Task: estimate the HSE06 result for Au₅Cr₃ (Cmmm) (6 GPa) (remark: not the ground state).
Answer: computed bandgap energy 0.00 eV

Measurements on unstrained CdS (wurtzite, P63mc) find a hole mass of 0.8 m_e.
Task: estimate the LDA result for cubic CdS (F4̄3m) (uniaxial [110] strain of +2%).
Answer: harmonic average of the effective mass of holes over crystal directions 0.258 m0, strain energy per atom 1.535 meV per atom and uniaxial stress (+ tensile, − compressive) 1.043 GPa

Task: estimate the PBE+U result for V₄Cu₃SrO₁₂ (C2/m).
Answer: average volume per atom 10.3 Å³/atom

Task: estimate the MS-PBEl result for AgPt₆Zr (P4/mmm).
Answer: computed bandgap energy 0.00 eV

Task: estimate the GFN1-xTB (tight binding) result for MoW₂Se₆ (P6̄m2) (ε_biax = -1.5% in the (0001) plane) (remark: doubtful: it relaxed to a cell whose proportions differ from the given one's by over 8%).
Answer: effective mass of electrons 0.78 m0

Q: What does rev-vdW-DF2 give for TiHf₂S₄Se₂ (Cm)?
A: The heat of formation is -1.50 eV/atom.

Task: estimate the vdW-DF2 result for Zr₂Al₄C₅ (R3̄m) (ε_biax = +1.5% in the (101̄0) plane).
Answer: computed bandgap energy 0.00 eV

Task: estimate the SevenNet-l3i5 (machine-learned potential) result for ZrSc₂Zn (P4/mmm).
Answer: bulk modulus 63 GPa

Q: What does PBEsol give for CuAg₃Co₃Ir (P4̄m2) (remark: doubtful)?
A: The E_MCA (positive: easy axis, negative: easy plane) is 0.073 meV per atom.

When Sb2S3 (amorphous, orange) is measured, the formation enthalpy is -36 kcal/mol, or -0.312 eV/atom (298 K).
Task: estimate the OFR2 result for Sb₂S₃ (P2₁/m) (remark: doubtful: it includes the strain energy of another functional's geometry).
Answer: heat of formation -0.28 eV/atom

Task: estimate the HLE16 result for Bi₂CdS₄ (R3̄m).
Answer: computed bandgap energy 1.74 eV

Q: What does r2SCAN give for ThZrTiO6 (Cm) (+0.8% uniaxial strain along [100])?
A: The average volume per atom is 13.9 Å³/atom.

Task: estimate the PBEsol result for AgTi (P4/mmm).
Answer: mean density of states in a window of roughly ±0.2 eV centred on E_F 1.198 states/eV per atom, mean magnitude of the group velocity on the Fermi surface 3.941 10⁵ m/s, polycrystalline shear modulus in the Voigt-Reuss-Hill approximation 40.49 GPa, Young's modulus (Voigt–Reuss–Hill average) 109.9 GPa, elastic tensor component C11 158.6 GPa and elastic tensor component C12 112.2 GPa

Task: estimate the rVV10 result for YBr₃ (R3̄).
Answer: computed bandgap energy 3.53 eV

Task: estimate the r2SCANh result for Al₅InB₂N₈ (P3m1).
Answer: computed lowest direct band-gap energy E_dir 2.099 eV

Q: What does SCAN give for PtPdSi2 (P21/m)?
A: The mean density of states in a window of roughly ±0.2 eV centred on E_F is 0.232 states/eV per atom.

Task: estimate the rVV10 result for ReSnSe₄ (C2/m).
Answer: average volume per atom 24.5 Å³/atom

Q: What does LDA give for Cu₅Co (P2/m) (remark: doubtful: it includes the strain energy of another functional's geometry)?
A: The heat of formation is 0.08 eV/atom.

Task: estimate the r2SCAN result for ZnAu₂Ba₂ (C2/m).
Answer: d_min(Ba–first shell) 3.377 angstrom and maximum distance from Ba to its first-shell neighbors 3.546 angstrom

Q: What does r2SCAN give for TiZrHf₂O₈ (P4̄2m) (ε_biax = +0.5% in the (001) plane)?
A: The average volume per atom is 10.8 Å³/atom.

Task: estimate the MACE-MPA-0 (machine-learned potential) result for Co₂Zr₂Sc₃ (C2/m).
Answer: bulk modulus 80 GPa

Task: estimate the PET-OMat-S (machine-learned potential) result for Nb2MoIr (Fm-3m).
Answer: average volume per atom 16.6 Å³/atom

Task: estimate the DSH result for C₁₀H₁₂N₂O₄ (P1̄).
Answer: computed bandgap energy 7.15 eV

Q: What does SevenNet-0 (machine-learned potential) give for SnHf₂ (P6₃/mmc)?
A: The average volume per atom is 21.9 Å³/atom.

Q: What does PBEsol give for spinel Ti₂ZnO₄ (ε_biax = +1% in the (111) plane)?
A: The mean density of states in a window of roughly ±0.4 eV centred on E_F is 0.558 states/eV per atom, the strain energy per atom is 1.389 meV per atom and the ⟨σ_∥⟩ (tension positive) is 2.323 GPa.

Task: estimate the r2SCAN result for Sr2AuBiO6 (C2/m).
Answer: bulk modulus 104 GPa

Q: What does PBEsol give for InGa6P3As4 (R3m)?
A: The average volume per atom is 22.3 Å³/atom.

Q: What does r2SCAN give for TiMnLaGe₂ (I4̄m2) (remark: doubtful)?
A: The elastic tensor component C13 is 57.71 GPa, the elastic tensor component C33 is 139.1 GPa, the elastic tensor component C44 is 61.63 GPa, the largest local magnetic moment (spin contribution) is 3.688 Bohr magnetons, the orbital moment of the most magnetic element is 0.013 Bohr magnetons and the Voigt-Reuss-Hill Poisson ratio ν_VRH is 0.252.

Q: What does r2SCAN give for Nb₃TaN₄ (P2₁/m) (3 GPa)?
A: The average volume per atom is 10.7 Å³/atom.

Q: What does SCAN give for Sn₂In₃Ag₄Sb (P3m1) (remark: doubtful: it includes the strain energy of another functional's geometry)?
A: The heat of formation is 0.02 eV/atom.

Q: What does r2SCAN+D3(BJ) give for SiCl3 (R-3) (+1.5% shear strain between [1-100] and [11-20])?
A: The computed lowest direct band-gap energy E_dir is 5.718 eV.

Task: estimate the LDA result for Ta2Hf3CrN6 (C2/m).
Answer: mean density of states in a window of roughly ±0.4 eV centred on E_F 0.397 states/eV per atom